Formula, Space group, System, Functional, Remark, Result
"metal–ferroelectric–metal stack (P4mm KNbO₃ (001) film, NiAl (001) electrodes with Ni termination, short-circuited)", -, "16 cation layers, NbO₂ below, KO above, CsCl-type NiAl lattice-matched to the film, abrupt interfaces, monodomain, polarization oriented toward the top interface, numbering from the bottom interface (P points away from it)", r²SCAN+rVV10, not checked against measurements, mean cation Bader charge in cation plane 13 2.84 e; mean cation Bader charge in cation plane 14 0.83 e; mean cation Bader charge in cation plane 15 2.80 e; mean cation Bader charge in cation plane 16 0.78 e
pristine Cu(110), -, "Si atom (in SiH3; bonded to 3 H, and to 5 Cu of the surface) of the adsorbed product of the step SiH4 → SiH3* + H*, adsorbate coverage of 0.93 per nm²", RPBE ΔSCF on r²SCAN+rVV10 geometries, not checked against measurements; the product may have lower forms, "core-level Si 2p3/2 binding-energy shift (relative to Si bonded to 4 H in gaseous SiH4, after adding the adsorbate-free surface's work function) -2.76 eV"
ZnSe, -, "Vac_{Zn}, most favourable atomic arrangement for each defect charge", HSE, not checked against measurements, "relaxation volume (charge 0) 1.4 Å³; slope of the formation energy with tensile biaxial strain in the (001) plane (charge 0, minimum over orientations) -38 meV/%; slope of the formation energy with tensile biaxial strain in the (001) plane (charge 0, maximum over orientations) 62 meV/%; slope of the formation energy with tensile strain under uniaxial stress along [110] (charge 0, minimum over orientations) -19 meV/%; slope of the formation energy with tensile strain under uniaxial stress along [110] (charge 0, maximum over orientations) 55 meV/%"
diamond (C), -, "nearest-neighbor Be_{C}–Vac_{C} pair, spin-polarized, total moment 2 μB at charge state -2 and 1 μB at charge state -3", HSE06 + one-dimensional multiphonon theory, "an unsure charge correction; from an extrapolated curve; the repulsion is overstated; such values missed their lab check badly, and real capture can be far faster", direct multiphonon capture cross-section at 300 K (electron capture at charge -2) 2.8e-22 cm²; direct multiphonon capture cross-section at 150 K (electron capture at charge -2) 4.4e-24 cm²; direct multiphonon capture cross-section at 450 K (electron capture at charge -2) 2.3e-21 cm²; direct multiphonon capture coefficient at 300 K (electron capture at charge -2) 4.7e-15 cm³/s; activation energy of the capture cross-section near 300 K (electron capture at charge -2) 0.14 eV
wurtzite AlN, P63mc, "interstitial Co, charge -1, no free-carrier scattering, 1e20 defects/cm³", HSE06 (partly with r²SCAN force constants) + T-matrix and Boltzmann transport, "the same calculation in r2SCAN missed its lab check on dopants that give free carriers; the defect's scattering is probably a little low; from a small supercell, whose images affect the defect strongly", lattice thermal conductivity at 300 K (perpendicular to c) 138 W/(m K); lattice thermal conductivity at 300 K (along c) 138 W/(m K)
CH₃CH₂O adsorbate on Ru(0001) with a preadsorbed chd density of 1.9 nm⁻², -, "1.59 nm² cell, chd: 1,3-cyclohexadiene", rev-vdW-DF2, -, net Bader charge on the adsorbate -0.52 e; work function change on adsorption -0.20 eV; highest harmonic wavenumber of the adsorbate 3001 cm-1
wet-etch step in which aqueous HF₂⁻ breaks the Sc-N bond of the ScN cluster model Sc(OH)F(H₂O)-NHSc(OH)₂(H₂O), -, "3 additional explicit H₂O, etchant at 1 mol L⁻¹, path starting with binding of the new group at the metal center", ωB97M-V/C-PCM//B3LYP-D4, "this method missed its lab check; the metal has fewer neighbors than in many solids, so may react far more easily than its film; the metal may hold too few waters; ωB97M-V's barriers on metals are below measured ones; forms with a further bridge, which can be much lower, were left out", "Gibbs energy barrier at 25 °C (largest rise from the reactants or any minimum reached first) 62.6 kJ/mol; log10 of the Eyring rate per bond in s⁻¹ (25 °C, 1 mol/L of etchant) 1.8"
interstitial K near the interface of SiO2 on Si(001) (model 2), -, "0.4 Å into the amorphous SiO2 from interface 1, bonded to 6 O at charge +1", TASK, one site in one model; shallow levels aren't counted, stable charge across the gap of Si 1 e
CHCCHCHC adsorbed on Pt(111), -, -, optB88-vdW//rev-vdW-DF2, the same calculation in rev-vdW-DF2 missed its lab check, formation energy (against CH4(g) and H2(g)) 5.45 eV
clean (1̄11) face of m-ZrO₂, -, "reaction SiH2Cl2 → SiH2Cl* + Cl* (dissociative adsorption), in-plane supercell area of 1.33 nm²", r²SCAN+rVV10, -, length of the new Si-O bond in the product 1.62 Å; length of the new Cl-Zr bond in the product 2.48 Å
near-interfacial C DB (three back bonds to Si) with added S in a stack of SiO₂ on {0001}-oriented 4H-SiC, -, "1.0 Å from the SiO₂/4H-SiC(0001̄) C-face interface (interface 2), on the 4H-SiC side", HSE, one site in one model, "net spin moment (charge state 0) 1 μB; length of the S atom's shortest bond, to C (charge state 0) 1.742 Å; intrinsic atomic orbital (IAO) charge of the S atom (charge state 0) 0.08 e; largest Hirshfeld spin of one atom, on S (charge state 0) 0.58 μB"
amorphous indium gallium zinc oxide with an atomic ratio of In:Ga:Zn = 1:1:2, -, "O atom (bonded to 2 Ga and 1 Zn; 3.61 Å from the defect) at an O vacancy (charge +2; the missing O was bonded to 1 In and 2 Ga; nearest metals Ga at 1.8 Å, In at 2.4 Å, Ga at 2.7 Å, Ga at 3.2 Å and In at 3.6 Å)", HSE06 on r²SCAN geometries, such values missed their lab check; a learned potential made the glass, quadrupole coupling C_Q of ¹⁷O 5.83 MHz
adsorbate-free α-Al₂O₃(11̄02), -, "ordered monolayer of the carboxylic acid C11H5F17O2 (R-COOH → RCOO* + H*, R = 1H,1H,2H,2H-perfluorodecyl, H* on a surface anion)", BEEF-vdW on rev-vdW-DF2 geometries, "not checked against measurements; a small difference, which magnifies errors", "reaction energy per added molecule (on going from 2.05 to 2.74 per nm², negative if favourable) -3.6 eV; reaction energy per added molecule (on going from 2.74 to 3.08 per nm², negative if favourable) -4.0 eV"
amorphous In-Ga mixed oxide with a molar In-to-Ga ratio of 3:1, -, "O atom (bonded to 3 In and 1 Ga; 3.97 Å from the defect) at interstitial H (charge +1; as a hydroxyl; nearest metals In at 2.7 Å, In at 2.7 Å, In at 2.8 Å, In at 2.9 Å and In at 3.0 Å)", HSE06 on r²SCAN geometries, "such values missed their lab check; a learned potential made the glass; includes a lasting rearrangement of the glass; the sign means little, as η is near 1", quadrupole coupling C_Q of ¹⁷O 2.25 MHz
monoclinic InGaZnO₄, "P2/m, #10", "nearest-neighbor W_{In}–Vac_{Zn} pair, ordered-cation cell, In site, coordination number 6 (O), d_avg = 2.19 Å, M = 0 μB (q = +1), M = 1 μB (q = 0)", DD-r²SCAN, such values missed their lab check, "relaxation energy (charge +1, from the geometry of charge 0) 0.96 eV; Huang Rhys factor (charge +1, from the geometry of charge 0) 25; effective phonon energy (charge +1, along the +1/0 configuration coordinate) 33 meV; relaxation energy (charge 0, from the geometry of charge +1) 0.98 eV; Huang Rhys factor (charge 0, from the geometry of charge +1) 26; effective phonon energy (charge 0, along the +1/0 configuration coordinate) 32 meV"
amorphous In-Zn mixed oxide with a molar In-to-Zn ratio of 5:1, -, "O atom (bonded to 4 In at 2.12 to 2.54 Å), melt-quench model no. 5, without defects", r²SCAN with semicore states, such values missed their lab check; a learned potential made the glass, quadrupole coupling C_Q of ¹⁷O 2.95 MHz
"silanol-terminated SiO₂ (α-cristobalite, (101) face) with 4.9 single ≡Si–OH sites per nm²", -, "C atom (in C8H22HfN3; bonded to 3 H and C; one of 4 alike) of the adsorbed product of the step O-Hf(NEt2)3* + NH3 → O-Hf(NH2)(NEt2)2* + HNEt2 (earlier: Hf(NEt2)4 binds at O-H and loses NEt2 as HNEt2), adsorbate coverage of 0.61 per nm²", r²SCAN ΔSCF on r²SCAN+rVV10 geometries, not checked against measurements; the product may have lower forms, core-level C 1s binding-energy shift (relative to C bonded to 3 H and C in gaseous Hf(NEt2)4) -0.06 eV
gas-phase protolysis Pt(CH3)(cod)I + HI → Pt(cod)I2 + CH4, -, "cod: 1,5-cyclooctadiene", r²SCAN-D4//ωB97X-D3(BJ), the same calculation in ωB97M-V missed its lab check on transition metals' reaction enthalpies, reaction enthalpy at 298 K -123.4 kJ/mol
Si (Fd-3m) substitutionally doped with 1.5×10²¹ cm⁻³ S (3.12 at.%), -, "neutral dopants on a regular lattice, r2SCAN cell of the dopant-free crystal, SOC off", HSE06 on r²SCAN geometries, not checked against measurements; its carriers are neither clearly free nor bound, shift of the valence band edge on doping (aligned at the host's cores) -0.188 eV; spectral weight kept by the valence band edge 92 %; share of the valence band edge on S 2.8 %
reaction MoCp2Cl2* + H* → MoCpCl2* + CpH* on Mo(110) precovered with 11.4 H per nm², -, in-plane cell area 1.75 nm², harmonic transition-state theory on RPBE//rev-vdW-DF2, "an adsorbed state may be short-lived; only an estimate, as no saddle converged; may be too fast, as any rise to the separated fragments isn't counted", "log10 of the forward rate constant in s⁻¹ (200 °C, per site at unit coverages) 0.3; log10 of the forward rate constant in s⁻¹ (300 °C, per site at unit coverages) 2.7; log10 of the forward rate constant in s⁻¹ (400 °C, per site at unit coverages) 4.5"
monoclinic HfO₂, -, "nearest-neighbor Ti_{Hf}–Nᵢ pair, spin-polarized, total moment 1 μB at charge state +2 and 0 μB at charge state +1", r²SCAN, a lower electronic state was found; from an extrapolated curve; such values missed their lab check, "relaxation energy (charge +2, from the geometry of charge +1) 1.61 eV; Huang Rhys factor (charge +2, from the geometry of charge +1) 39"
V_O near the interfaces of an Al₂O₃/SiO₂ bilayer on Si(001), -, "2.2 Å into the amorphous SiO2 from interface 3, the second interface of SiO2 with Al2O3, at a site bonded to 1 Al + 1 Si, Fermi level at the VBM of Si, against O2 molecules", HISS, one site in one model; not checked against measurements, formation energy (charge +2) 6.80 eV; formation energy (charge +1) 6.94 eV; formation energy (charge 0) 5.71 eV
MoSi2, I4/mmm, "free-standing 1.17 nm thick (001) film, 9 atomic layers, both faces Si-terminated and cut 1.29 Å above the next Mo layer, with 9.7 N atoms/nm² adsorbed in an ordered layer on the top face", r²SCAN, not checked against measurements, "adsorption energy per N atom (against ½ N2, negative if bound, without zero-point energy) -0.63 eV"
cubic TaC, "Fm3̄m, #225", "isolated 2.23 nm thick (100) slab, number of atomic layers: 10, T: 300 K, transport axis: [011]", r²SCAN, not checked against measurements, ballistic conductance per width 29.1 G₀/nm; ballistic conductance per cross-sectional area 1.01 ×10¹⁵ S/m²; ratio to the bulk's ballistic conductance per area 0.940; ratio to the bulk's conductivity (at the same constant relaxation time) 0.866